DFT results

bare (0001)-oriented cobalt surface, surface Co atom (bonded to 9 Co, and to Cl of the adsorbate; 0.1 Å above the adsorbate-free surface's top heavy atom; one of 6 alike) beside the adsorbed product of the step TiCl3* → TiCl2* + Cl* (earlier: TiCl4 dissociates at its bond to Cl), coverage = 1.19/nm2
functional: PBEsol ΔSCF on r2SCAN+rVV10 geometries
remark: its lab check passed, but had no case like this; the product may have lower forms; about the mean of a spin-split line
Co 2p3/2 binding energy shift relative to the substrate peak: -0.20 eV